Q: What does r²SCAN and r²SCAN+rVV10 give for MgHgSe2 (Cm) (remark: signs depend on the cell's orientation)?
A: The r11 (ionic) is 5.08 pm/V, the r42 (ionic) is -5.44 pm/V, the r23 (ionic) is -2.81 pm/V, the r31 (ionic) is -2.39 pm/V, the r62 (ionic) is -2.17 pm/V and the r21 (ionic) is -1.92 pm/V.

Q: What does r2SCAN give for tetragonal lead titanium oxide (remark: signs depend on the cell's orientation)?
A: The r51 (ionic) is 13.2 pm/V, the r13 (ionic) is 5.74 pm/V and the r33 (ionic) is 3.08 pm/V.

Q: What does r2SCAN give for BaCa(BO3)F (barium calcium fluoroborate) (Cm) (remark: signs depend on the cell's orientation)?
A: The r23 (ionic) is 2.14 pm/V, the r13 (ionic) is -0.93 pm/V, the r51 (ionic) is -0.73 pm/V, the r33 (ionic) is 0.68 pm/V, the r31 (ionic) is 0.50 pm/V and the r62 (ionic) is 0.49 pm/V.

Task: estimate the r2SCAN result for AlZnON (Pca21) (remark: signs depend on the cell's orientation).
Answer: r33 (ionic) 0.82 pm/V, r23 (ionic) -0.84 pm/V, r13 (ionic) -0.68 pm/V, r42 (ionic) -0.41 pm/V and r51 (ionic) -0.38 pm/V

Q: What does r²SCAN and r²SCAN+rVV10 give for POF (P21) (remark: signs depend on the cell's orientation)?
A: The r32 (ionic) is -3.37 pm/V, the r43 (ionic) is -2.22 pm/V, the r22 (ionic) is -3.08 pm/V, the r52 (ionic) is 1.60 pm/V, the r63 (ionic) is 0.99 pm/V and the r41 (ionic) is 0.77 pm/V.

Q: What does r²SCAN and r²SCAN+rVV10 give for AlBi3S6 (Cmc21) (remark: signs depend on the cell's orientation)?
A: The r42 (ionic) is -8.43 pm/V, the r23 (ionic) is -5.22 pm/V, the r33 (ionic) is 4.39 pm/V, the r51 (ionic) is -4.33 pm/V and the r13 (ionic) is -3.59 pm/V.

Task: estimate the r²SCAN and r²SCAN+rVV10 result for Ba2OS (Pmn21) (remark: signs depend on the cell's orientation).
Answer: r33 (ionic) 3.29 pm/V, r51 (ionic) -4.64 pm/V, r42 (ionic) -3.25 pm/V, r13 (ionic) -2.84 pm/V and r23 (ionic) -1.70 pm/V

Q: What does r²SCAN and r²SCAN+rVV10 give for Ge2Se3S (Cm) (remark: signs depend on the cell's orientation)?
A: The r33 (ionic) is -0.36 pm/V, the r11 (ionic) is 0.06 pm/V, the r42 (ionic) is -0.11 pm/V, the r31 (ionic) is -0.36 pm/V, the r23 (ionic) is -0.04 pm/V and the r51 (ionic) is -0.11 pm/V.

Task: estimate the r2SCAN result for IrSnGaS2 (Cm) (remark: signs depend on the cell's orientation).
Answer: r11 (ionic) -0.45 pm/V, r21 (ionic) -0.18 pm/V, r62 (ionic) 0.19 pm/V, r23 (ionic) 0.13 pm/V, r31 (ionic) 0.29 pm/V and r53 (ionic) 0.22 pm/V

Q: What does r2SCAN give for TlIO3 (thallous iodate) (R3m) (remark: signs depend on the cell's orientation)?
A: The r33 (ionic) is 2.85 pm/V, the r51 (ionic) is -3.89 pm/V, the r22 (ionic) is -0.12 pm/V and the r13 (ionic) is -0.22 pm/V.

Task: estimate the r2SCAN result for Ag4CdGe2S7 (Cc) (remark: signs depend on the cell's orientation).
Answer: r13 (ionic) -1.42 pm/V, r21 (ionic) 1.84 pm/V, r51 (ionic) -1.26 pm/V, r33 (ionic) 1.10 pm/V, r62 (ionic) 0.98 pm/V and r11 (ionic) 0.98 pm/V

Task: estimate the r2SCAN result for GaInCu2S4 (I-4) (remark: signs depend on the cell's orientation).
Answer: r41 (ionic) 1.12 pm/V, r63 (ionic) 1.07 pm/V, r51 (ionic) -0.08 pm/V and r13 (ionic) -0.15 pm/V

Task: estimate the r2SCAN result for IrSi3P2 (P1) (remark: signs depend on the cell's orientation).
Answer: r33 (ionic) 0.10 pm/V, r53 (ionic) 0.06 pm/V, r12 (ionic) 0.16 pm/V, r31 (ionic) -0.09 pm/V, r61 (ionic) 0.00 pm/V and r11 (ionic) -0.03 pm/V

Task: estimate the r2SCAN result for Pr4Na5Ge4O16F (I-4) (remark: signs depend on the cell's orientation).
Answer: r63 (ionic) 0.73 pm/V, r13 (ionic) -0.40 pm/V, r51 (ionic) 0.10 pm/V and r41 (ionic) 0.24 pm/V

Task: estimate the r²SCAN and r²SCAN+rVV10 result for GaSiAsSe (P3m1) (remark: signs depend on the cell's orientation).
Answer: r51 (ionic) -0.24 pm/V, r13 (ionic) -0.12 pm/V, r22 (ionic) 0.08 pm/V and r33 (ionic) -0.59 pm/V

Q: What does r2SCAN give for SnCuLa3S7 (P63) (remark: signs depend on the cell's orientation)?
A: The r33 (ionic) is 1.51 pm/V, the r13 (ionic) is -1.06 pm/V, the r51 (ionic) is -0.15 pm/V and the r41 (ionic) is -0.19 pm/V.

Task: estimate the r²SCAN and r²SCAN+rVV10 result for IrSF (P3m1) (remark: signs depend on the cell's orientation).
Answer: r33 (ionic) -1.70 pm/V, r22 (ionic) -2.21 pm/V, r51 (ionic) -1.45 pm/V and r13 (ionic) -1.20 pm/V

Task: estimate the r²SCAN and r²SCAN+rVV10 result for In2Se3 (diindium triselenide) (I41md) (remark: signs depend on the cell's orientation).
Answer: r33 (ionic) -0.57 pm/V, r51 (ionic) -1.12 pm/V and r13 (ionic) 0.03 pm/V

Q: What does r²SCAN and r²SCAN+rVV10 give for Ca2BaSbAs (P4mm) (remark: signs depend on the cell's orientation)?
A: The r51 (ionic) is -3.81 pm/V, the r13 (ionic) is -2.75 pm/V and the r33 (ionic) is 2.32 pm/V.

Task: estimate the r2SCAN result for Al2BaGeS6 (P1) (remark: signs depend on the cell's orientation).
Answer: r33 (ionic) 1.67 pm/V, r22 (ionic) 0.92 pm/V, r11 (ionic) 0.35 pm/V, r43 (ionic) -0.59 pm/V, r21 (ionic) -0.91 pm/V and r62 (ionic) -0.68 pm/V

Task: estimate the r²SCAN and r²SCAN+rVV10 result for CaHPO4·2H2O (Cc) (remark: signs depend on the cell's orientation).
Answer: r33 (ionic) -1.07 pm/V, r51 (ionic) 0.27 pm/V, r42 (ionic) -0.36 pm/V, r31 (ionic) 0.48 pm/V, r13 (ionic) 0.20 pm/V and r11 (ionic) 0.33 pm/V

Q: What does r2SCAN give for AgTaP2O6(P2O7) (P212121) (remark: signs depend on the cell's orientation)?
A: The r52 (ionic) is 1.19 pm/V, the r63 (ionic) is -1.06 pm/V and the r41 (ionic) is 0.45 pm/V.

Q: What does r²SCAN and r²SCAN+rVV10 give for GeAsP (P21) (remark: signs depend on the cell's orientation)?
A: The r52 (ionic) is 0.51 pm/V, the r41 (ionic) is 0.47 pm/V, the r63 (ionic) is -0.03 pm/V, the r32 (ionic) is -0.59 pm/V, the r12 (ionic) is -0.32 pm/V and the r61 (ionic) is 0.03 pm/V.

Q: What does r²SCAN and r²SCAN+rVV10 give for Sr2ZnSbAs (Cmc21) (remark: signs depend on the cell's orientation)?
A: The r51 (ionic) is -0.25 pm/V, the r23 (ionic) is -1.13 pm/V, the r13 (ionic) is 0.21 pm/V, the r33 (ionic) is -0.39 pm/V and the r42 (ionic) is 0.02 pm/V.